## cubic FePtRhGe (No. 216)
SevenNet-0 (machine-learned potential) results
formation energy: -0.30 eV/atom

## rhombohedral Mg₃Ga₂O₆ (No. 160)
GGA-PBEsol results
elastic constant C33: 244.9 GPa
elastic constant C44: 49.15 GPa
Poisson's ratio (Hill average): 0.358
longitudinal speed of sound in a polycrystal: 7.148 km/s
transverse speed of sound in a polycrystal: 3.365 km/s
elastic Debye temperature: 505.2 K

## Tl2HgSiSe4 (I-42m)
MN12-SX results
theoretical smallest direct gap: 1.855 eV

## PdIn (P6/mmm)
r²SCAN results
resistivity times mean free path, ρλ (along c): 6.923 10⁻¹⁶ Ω m²
energy relative to the P213 structure: 23.01 meV/atom

## rhombohedral InGa₂AlSb₄ (No. 160)
GGA-PBEsol results
bulk modulus: 49 GPa

## tetragonal Zr₅Pt₃ (No. 115)
LAK results
remark: doubtful: it includes the strain energy of another functional's geometry
formation energy: -0.76 eV/atom

## trigonal HgZn₃STe₃ (No. 156), +0.8% equibiaxial strain in (10-10)
revPBE0 results
volume: 29.0 Å³/atom

## trigonal Ti₃S₄Se₂ (No. 156), in the unit cell of Ge₃S₄Se₂
r2SCAN+rVV10 results
density of states within about 0.2 eV of the Fermi level: 0.170 states/eV per atom

## tetragonal CaPdAlSi₂ (No. 119), +1.2% equibiaxial strain in (100)
LDA results
density of states within about 0.2 eV of the Fermi level: 0.225 states/eV per atom

## rhombohedral CsIBr₂ (No. 166)
PBEsol+D4 results
remark: without LO-TO splitting
highest zone-center phonon: 172 cm-1

## monoclinic Ac₄SeS₃Te₂ (No. 8)
GGA-PBEsol results
hole mass (harmonic mean over directions): 0.467 m_e
shear modulus (Hill average): 21.79 GPa
Young's modulus (Hill average): 57.43 GPa
highest zone-centre vibration of the computed cell: 254.7 cm⁻¹
energy of mixing from Ac2S2Te and Ac2Se2Te in the P-3m1 structure: 6.024 meV/atom
Poisson's ratio (Hill average): 0.318

## monoclinic Cd₆Te₅Se (No. 8)
LDA results
remark: doubtful: the gap is so narrow that the bands may be inverted
hole mass (harmonic mean over directions): 0.092 m_e